Simulation summary

formula; symmetry; case; theory; remark; result
w-aluminum nitride; -; zirconium-carbon pair (ZrAl–CN), charge +1, spin 1/2, about C3v symmetry, nucleus: N with 4 Al at 1.89 to 1.90 Å, 2.94 Å from the atom with the most spin, mean of 3 alike; DD-PBE0 on HSE06 geometries; -; "¹⁴N isotropic hyperfine coupling constant 5.12 MHz; axial part b of the ¹⁴N hyperfine interaction (A∥ = a_iso + 2b) 2.87 MHz; integrated spin magnetization in the atom's Voronoi volume 0.051 electrons"
monoclinic zirconium dioxide; -; fluorine-nitrogen pair (F_i–N_O), charge -1, spin 1/2, on the O site with 3 Zr at a mean 2.09 Å, about C1 symmetry, nucleus: N with 3 Zr at 2.12 to 2.18 Å and 1 F at 2.16 Å, part of the defect and with the most spin; r2SCAN on HSE06 geometries; "this charge is never the stable one; in a test radical the isotropic part was over 25% off the all-electron value"; "¹⁴N isotropic hyperfine coupling constant 49.1 MHz; axial part b of the ¹⁴N hyperfine interaction (A∥ = a_iso + 2b) 37.4 MHz"
wurtzite gallium(III) nitride; -; scandium-calcium pair (ScGa–CaGa), charge 0, spin 1/2, about C1 symmetry, nucleus: N with 3 Ga at 1.96 to 1.99 Å and 1 Ca at 2.25 Å, with the most spin; DFT-HSE06; -; "¹⁴N isotropic hyperfine coupling constant 28.7 MHz; axial part b of the ¹⁴N hyperfine interaction (A∥ = a_iso + 2b) 36.2 MHz; ¹⁴N nuclear quadrupole coupling constant 3.97 MHz; asymmetry parameter η 0.02; integrated spin magnetization in the atom's Voronoi volume 0.768 electrons; s-projected spin magnetization within the atom's PAW sphere 0.020 electrons"
β-Si3N4; P63/m; Hg on Si's site, charge -3, spin 1/2, about Cs symmetry, nucleus: N with 2 Si at 1.65 Å and 1 Hg at 2.21 Å, 2.21 Å from the atom with the most spin; DD-PBE0 on HSE06 geometries; this charge is never the stable one; "¹⁴N isotropic hyperfine coupling constant 20.1 MHz; axial part b of the ¹⁴N hyperfine interaction (A∥ = a_iso + 2b) 7.78 MHz; ¹⁴N nuclear quadrupole coupling constant -1.42 MHz; integrated spin magnetization in the atom's Voronoi volume 0.143 electrons"
h-BN; P63/mmc; B on N's site next to B on N's site, at the measured lattice, charge +1, spin 1/2, about Cs symmetry, nucleus: N with 3 B at 1.40 to 1.42 Å, 2.51 Å from the atom with the most spin; r2SCAN on HSE06 geometries; in a test radical the isotropic part was over 25% off the all-electron value; "¹⁴N isotropic hyperfine coupling constant 4.98 MHz; axial part b of the ¹⁴N hyperfine interaction (A∥ = a_iso + 2b) 4.92 MHz"
rutile germania; -; nitrogen-nitrogen pair (NO–NO), charge -1, spin 1/2, about C1 symmetry, nucleus: N with 3 Ge at 1.90 to 1.92 Å, part of the defect and with the most spin; DD-PBE0 on HSE06 geometries; -; "¹⁴N isotropic hyperfine coupling constant 32.5 MHz; axial part b of the ¹⁴N hyperfine interaction (A∥ = a_iso + 2b) 40.4 MHz; ¹⁴N nuclear quadrupole coupling constant 3.51 MHz; integrated spin magnetization in the atom's Voronoi volume 0.846 electrons"
wurtzite zinc(II) oxide; -; nitrogen-silver pair (NO–AgZn), charge +1, spin 1/2, about Cs symmetry, nucleus: N with 1 O at 1.27 Å, 1 Zn at 1.99 Å and 1 Ag at 2.12 Å, part of the defect and with the most spin; DFT-HSE06; "this charge is never the stable one; the ground state is unsure"; "¹⁴N isotropic hyperfine coupling constant 25.9 MHz; axial part b of the ¹⁴N hyperfine interaction (A∥ = a_iso + 2b) 30.8 MHz; ¹⁴N nuclear quadrupole coupling constant 2.29 MHz; asymmetry parameter η 0.38; integrated spin magnetization in the atom's Voronoi volume 0.962 electrons; s-projected spin magnetization within the atom's PAW sphere 0.022 electrons"
baddeleyite-type hafnia; -; nitrogen-calcium pair (NO–CaHf), charge -2, spin 1/2, on the O site with 4 Hf at a mean 2.20 Å, about C1 symmetry, nucleus: N with 3 Hf at 2.14 to 2.19 Å and 1 Ca at 2.48 Å, part of the defect and with the most spin; DD-PBE0 on HSE06 geometries; -; "¹⁴N isotropic hyperfine coupling constant 17.1 MHz; axial part b of the ¹⁴N hyperfine interaction (A∥ = a_iso + 2b) 37.0 MHz; ¹⁴N nuclear quadrupole coupling constant 6.00 MHz; integrated spin magnetization in the atom's Voronoi volume 0.829 electrons"
sinoite (disilicon dinitride oxide); -; oxygen-aluminum pair (ON–AlSi), charge +1, spin 1/2, about C1 symmetry, nucleus: N with 2 Si at 1.76 to 1.78 Å and 1 Al at 1.90 Å, with the most spin; PBEsol on HSE06 geometries; -; "¹⁴N isotropic hyperfine coupling constant 9.46 MHz; axial part b of the ¹⁴N hyperfine interaction (A∥ = a_iso + 2b) 19.2 MHz; ¹⁴N nuclear quadrupole coupling constant 1.36 MHz; integrated spin magnetization in the atom's Voronoi volume 0.414 electrons"
c-indium(III) oxide; -; vacancy-nitrogen pair (VIn–NO), charge +1, spin 1/2, on the In site with 6 O at a mean 2.19 Å, about C1 symmetry, nucleus: N with 2 O at 1.36 to 1.37 Å, part of the defect and with the most spin; DD-PBE0 on HSE06 geometries; this charge is never the stable one; "¹⁴N isotropic hyperfine coupling constant 45.5 MHz; axial part b of the ¹⁴N hyperfine interaction (A∥ = a_iso + 2b) 43.1 MHz; ¹⁴N nuclear quadrupole coupling constant 5.11 MHz; integrated spin magnetization in the atom's Voronoi volume 0.709 electrons"
cassiterite (stannic oxide); -; zinc-nitrogen pair (ZnSn–NO), charge 0, spin 1/2, about C1 symmetry, nucleus: N with 1 O at 1.34 Å and 2 Sn at 2.16 to 2.17 Å, part of the defect and with the most spin; r2SCAN on HSE06 geometries; in a test radical the isotropic part was over 25% off the all-electron value; "¹⁴N isotropic hyperfine coupling constant 52.8 MHz; axial part b of the ¹⁴N hyperfine interaction (A∥ = a_iso + 2b) 35.8 MHz"